r2SCAN gives the (1 1 0) surface plane of ScIrO4 (P2/c, monoclinic) a work function Φ of 6.24 eV.